1. Mn3Fe6Ni4Pt2 (#2): PET-OMat-S (machine-learned potential) V/N 11.7 A^3/atom